Calculated properties

MgHgI2 (R-3m), (11-20) surface, 10.2 Å film | r2SCAN meta-GGA | calculated electronic band gap 2.65 eV
ZnPt5As (P4/mmm), neutral interstitial Pt, vs. pure elements, 28 atoms/cell | r2SCAN meta-GGA | formation energy E_f 2.38 eV
Mo3Nb2S7Se3, neutral S monovacancy (site 6 of 7) in a sheet, vs. pure elements, 30 atoms/cell | DFT (PBEsol) | formation energy E_f 2.92 eV
CaAl2Te4 (I422), (100) surface, 4.0 Å film | sX-LDA | VBM depth below vacuum 5.95 eV
Ni12Pt2Ge7 (P-6), Ga-on-Ge substitution (site 1 of 3), sublattice concentration 1/14 | HSE06 hybrid DFT (remark: doubtful: it includes the strain energy of another functional's geometry) | substitution energy 0.24 eV
La2Ni2Ga (Cmmm) | PET-OMat-S (machine-learned potential) | lowest ω_opt(Γ) (< 0 if imaginary) 66.46 cm-1
(11-20)-oriented Zn2CuBa surface (R-3m), film thickness 6.4 Å | WC | density of states N(E) averaged over approximately EF ± 0.2 eV 0.709 states/eV per atom
WCo3Ni4 (I4/mmm), Pd substituting for Co (next to 4 Co and 8 Ni), 1 in 12 | DFT (PBEsol) | density of states N(E) averaged over approximately EF ± 0.4 eV 1.137 states/eV per atom | electron spin polarization in an energy window around EF -31.87 % | net spin magnetic moment per cell 15.72 μB | maximum local spin moment 1.723 μB
GaInSe2 (C2/m) | rev-vdW-DF2 | orientationally averaged effective hole mass (harmonic average) 0.128 m₀
Ti3Mo2Ni (P4/mmm) | DFT (PBEsol) | density of states N(E) averaged over approximately EF ± 0.4 eV 1.069 states/eV per atom
(11-20)-oriented hexagonal lanthanum oxysulphide surface, film thickness 6.0 Å | PET-OMat-S (machine-learned potential) | E_surf 0.85 J/m2
Hf5Si3 (P63/mcm) | optB88-vdW | density of states N(E) averaged over approximately EF ± 0.4 eV 0.480 states/eV per atom
InAg2AuCa4 (R-3m), Pt-on-Au substitution, sublattice concentration 1/4 | r2SCAN meta-GGA | density of states N(E) averaged over approximately EF ± 0.4 eV 0.539 states/eV per atom
CdSn7O8 (Pmm2), neutral Sn vacancy (site 3 of 4), 32-atom cell, from the pure elements | rVV10 | formation energy E_f 2.62 eV
ScSb3Se4Te2 (Pm), nanosheet, 1 layer thick | HSE06+D3 (remark: doubtful) | electron affinity (EA) 3.62 eV
Ag3NO3Se (R3c), Ge-on-N substitution, sublattice concentration 1/4 | PET-OMat-S (machine-learned potential) | substitution energy -0.85 eV
(100)-oriented Sn2Pd2Y surface (P4/nmm), film thickness 4.4 Å | DFT (PBEsol) | density of states N(E) averaged over approximately EF ± 0.2 eV 0.603 states/eV per atom
ZnMgCa2N (P4/mmm) | PET-MAD-S 1.6 (machine-learned potential) | incompressibility 54 GPa
Sn5Ge3Te4 (Cm) | HSE12s+SOC | density of states N(E) averaged over approximately EF ± 0.4 eV 0.144 states/eV per atom
MgIr2 (P63/mmc), neutral Mg-on-Ir antisite (6-fold site), 36-atom cell, Ir-rich | optPBE-vdW (remark: doubtful: it includes the strain energy of another functional's geometry) | formation energy E_f 1.04 eV
(100)-oriented Na2RbSbO4 surface (I-42m), film thickness 5.9 Å | HSE06 hybrid DFT | electron affinity (EA) 2.49 eV
(100)-oriented terbium oxide chloride surface (P4/nmm), film thickness 3.9 Å | DFT (PBEsol) | net magnetic moment μ 2.00 μB per atom
ZnAuNb4C2 (P-6m2), neutral Zn-on-Au antisite defect, calculated in a cell of 32 atoms | r2SCAN meta-GGA | density of states N(E) averaged over approximately EF ± 0.4 eV 0.451 states/eV per atom
La8Sb5Te (I-4), neutral Sb monovacancy (site 1 of 2), calculated in a cell of 28 atoms | HSE06 hybrid DFT | density of states N(E) averaged over approximately EF ± 0.4 eV 0.851 states/eV per atom